Computed values

At the DFT-LDA level, Mn2Hg3Se2Te3 [C2/m] (remark: doubtful: it includes the strain energy of another functional's geometry) shows an E_f of 0.03 eV/atom.
According to r2SCAN meta-GGA, CrFe5Ni [#160] (remark: doubtful) has an E_f of 0.18 eV/atom.
At the HSE06 hybrid DFT level, In3BSb4 [#38] (remark: doubtful: it includes the strain energy of another functional's geometry) shows an E_f of 0.12 eV/atom.
At the r2SCAN meta-GGA level, YbPo [Fm-3m] (remark: doubtful) shows an E_f of -1.50 eV/atom.